TiNi2Ga intermetallic in P4/mmm, +1.6% biaxial strain in the (001) plane / HSE06 hybrid DFT / calculated energy band gap 0.00 eV
potassium cadmium tin iodide K2CdSnI6 in R3, +2% biaxial strain in the (0001) plane, other dimensions held / HSE06 hybrid DFT / calculated energy band gap 1.99 eV
TiNi4Al5 in P4/mmm, -1% biaxial strain in the (001) plane / r2SCAN meta-GGA / calculated energy band gap 0.00 eV
PbZnSeTe in P3m1, on the lattice of ZnHgSeTe / HSE06 hybrid DFT / calculated energy band gap 0.68 eV